Calculated properties

Compound & Symmetry & Theory & Result \\
\hline
Cr₆US₈ & R-3, no. 148 & DFT (r2SCAN) & formation energy from the elements -1.04 eV per atom \\
RbLiReCl₆ & P-31c, no. 163 & r2SCAN+rVV10 & in-plane (ab) electron effective mass 11 m0; electron mass parallel to the c-axis 32 m0 \\
VFe₂B₄ & Immm, no. 71 & DFT (r2SCAN) & bulk elastic modulus 243 GPa \\
Ba₂ScPuO₆ & Fm-3m, no. 225 & DFT (r2SCAN) & C11 246 GPa; C12 86.3 GPa; C44 67.1 GPa \\
Li₂PaRuO₆ & R-3, no. 148 & DFT (r2SCAN) & calculated E_gap 1.10 eV \\
K₄Tl₃MnO₈ & C2/m, no. 12 & DFT (r2SCAN) & atomic volume 15.0 Å^3/atom \\
LaY3Al4O12 & R32 & DFT (r2SCAN) & first-order pressure coefficient of the electronic gap 4.6 meV/GPa; calculated band-gap deformation potential dE_g/d ln V -0.96 eV; bulk modulus −V(∂P/∂V) 208 GPa \\
RbTlCuBr₆ & P1, no. 1 & r2SCAN+U+rVV10 & net magnetization 0.00 μB/atom \\
Au₂TeS & Cm, no. 8 & r2SCAN+rVV10 & ε″ (interband, 3 eV) 5.6; ε″ (interband, 5 eV) 13 \\
RbZnMoF₆ & Imma, no. 74 & r2SCAN+U & atomic volume 16.7 Å^3/atom \\
FrK₃Te₂ & Pmc2₁, no. 26 & r2SCAN+rVV10 & average QTAIM charge of Fr 0.70 e; average QTAIM charge of K 0.77 e; average QTAIM charge of Te -1.51 e \\
KHg(CN)2I & Cmcm & r2SCAN+rVV10 & B/G 2.51; speed of longitudinal sound waves 2.63 km s⁻¹; sound velocity vT (shear mode) 1.34 km s⁻¹; vm 1.50 km s⁻¹; ΘD 155 K; minimum lattice contribution to the thermal conductivity 0.36 W/m·K \\